Simulation summary

When the V_S + 2F defect close to the a-HfO2/1L-WS2 interface (defect depth 1.5 Å from interface 1, host monolayer WS2) is calculated with HSE06+D3(BJ) (remark: one site in one model; this method missed its lab check), the A_iso(183W) of the atom with the highest spin population, q = -3 is -27.3 MHz.